Calculated properties

TASK run on AlGa₂Sb₃ (100) surface [Cmc2₁], 6.5-Å-thick slab finished: electron affinity (EA) = 3.9 eV
HSE06 run on NbWMo, (110) film, about 8 Å thick ({10-10} on the underlying hexagonal axes), with Al for the outermost W finished: calculated Eg = 0.0 eV
r2SCAN run on Ga₄GeSe₇ [Pc], neutral Ge monovacancy (V_Ge), 48-atom cell, chemical potentials of the pure elements finished: defect formation enthalpy ΔHf = 2.0 eV
r2SCAN run on TaW2 [P63/mmc] finished: a-axis length = 5.277 Å, cell parameter along the c axis = 8.613 Å, ρ_calc = 17.54 g/cm3, nearest-neighbor distance averaged over all atoms = 2.742 Å, average bond length from Ta to its 16 closest atoms = 3.125 Å
LDA run on Ir₂Pu [Fd3̄m], W substituting for Pu (W_Pu), 1 in every 8 substituted (remark: doubtful: it includes the strain energy of another functional's geometry) finished: substitutional energy = 3.4 eV
PBEsol run on Sc5S2 [C2/c], (001) surface, 6.2 Å film finished: D(E) averaged from about 0.2 eV below to about 0.2 eV above EF = 1.433 states/eV per atom
PBEsol run on In₂O₈SnTe [Cmmm] finished: CBM effective mass = 0.18 m0
HSE06 run on B₄Mo₂Ti₃W [Amm2], neutral antisite Mo on the Ti sublattice (Mo_Ti) (12-fold site), 30-atom cell, chemical potentials of the pure elements (remark: doubtful: it includes the strain energy of another functional's geometry) finished: defect formation enthalpy ΔHf = 0.6 eV
r2SCAN+D4 run on Cl₂CuFRb [I4/mcm] finished: cell volume per atom = 21 Å3/atom
PBEsol run on CrGa₅Ti₆ (001) surface [Immm], 6.0-Å-thick slab finished: E_vac − EF = 4.3 eV
r2SCAN+D4 run on BaIn₂Te₄ (101) surface [P4/nbm], 5.4-Å-thick slab finished: surface energy γ = 0.3 J m⁻²
MS-B86bl run on AuLa₅Pd₂ [I4/mcm], neutral La monovacancy (V_La) (14-fold site), 32-atom cell, chemical potentials of the pure elements (remark: doubtful: it includes the strain energy of another functional's geometry) finished: defect formation enthalpy ΔHf = 1.1 eV
PBEsol run on AuCo₂Sn₄ [R3̄m], Ni substituting for Co (Ni_Co), 1 in every 8 substituted finished: D(E) averaged from about 0.4 eV below to about 0.4 eV above EF = 0.539 states/eV per atom
rev-vdW-DF2 run on InPt₄ (001) surface [Imma], 13.9-Å-thick slab (remark: doubtful: it includes the strain energy of another functional's geometry) finished: surface energy γ = 2.0 J m⁻²
r2SCAN run on Al₂C₃Ti₄V [R3̄m], Cl substituting for C (Cl_C) (next to 3 Ti and 3 V), 1 in every 12 substituted finished: D(E) averaged from about 0.4 eV below to about 0.4 eV above EF = 0.432 states/eV per atom
r2SCAN run on hexagonal magnesium boron nitride, Se substituting for B (Se_B), x_Se = 12.5% finished: calculated largest gap near EF = 0.955 eV, calculated electronic gap between occupied and empty levels = 0.640 eV
r2SCAN+rVV10 run on Si₂TaTi, (112̄0) surface slab, film thickness ~7 Å, {110}-oriented with respect to the parent cubic axes finished: D(E) averaged from about 0.2 eV below to about 0.2 eV above EF = 0.690 states/eV per atom
PET-OMAD-S (machine-learned potential) run on PtRh₂Ru [I4̄m2] finished: shear modulus (VRH average) = 177.0 GPa, E_VRH = 443.8 GPa, c11 = 494.0 GPa, c12 = 200.7 GPa, c13 = 207.1 GPa, c33 = 484.7 GPa
PBEsol+D3(BJ) run on CdHgSe₂Te₂Zn₂ [Pm] (remark: doubtful: it includes the strain energy of another functional's geometry) finished: CdHgZn₂Te₄–CdHgZn₂Se₄ mixing energy (Pm endmembers as reference) = 11.50 meV/atom
PBEsol run on HfMgSc₂ [R3̄m] finished: Debye temperature from elastic constants = 273.5 K
r2SCAN+SOC run on AsAuSn [P3m1] (remark: doubtful: it includes the strain energy of another functional's geometry) finished: ΔHf = 0.0 eV/atom
r2SCAN run on Pd2NiTe6 [P-31m] finished: a-axis length = 6.937 Å, cell parameter along the c axis = 5.310 Å
r2SCAN+D3(BJ)+SOC run on Ir₃La₂PtSn₄ [P4̄m2], neutral Pt self-interstitial (Ptᵢ), 30-atom cell, chemical potentials of the pure elements (remark: doubtful: it includes the strain energy of another functional's geometry) finished: defect formation enthalpy ΔHf = 0.4 eV
r2SCAN run on InNTi₂ [P6₃/mmc], B substituting for N (B_N), 1 in every 8 substituted finished: a-axis length = 3.104 Å, cell parameter along the c axis = 13.95 Å, average bond length at the dopant site (6 nearest neighbors) = 2.149 Å, ΔV_atom/V_atom = 1.686 %